| formula | case | method | remark | impurity segregation energy at the most favourable site with respect to a substitutional lattice site in bulk Al3Sc (negative = exothermic) [eV] |
|---|---|---|---|---|
| substitutional Cl on the Al site at the Σ5 (310)[001] symmetric tilt grain boundary in L1₂-ordered Al3Sc | one solute atom per 1.06 nm² | DFT (PBEsol) | not checked against measurements | -1.90 |